First-principles data

compound	space group	case	method	dNN(C–Se) at q = +2 [Å]	displacement of C from the lattice site in charge state +2 [Å]	dNN(C–Se) at q = +1 [Å]	displacement of C from the lattice site in charge state +1 [Å]	dNN(C–Se) at q = 0 [Å]	displacement of C from the lattice site in charge state 0 [Å]
MgZnSe2	P-4m2	C on Mg's site, an ordered alloy	r2SCAN+rVV10	2.05	0.02	1.96	0.50	1.71	2.61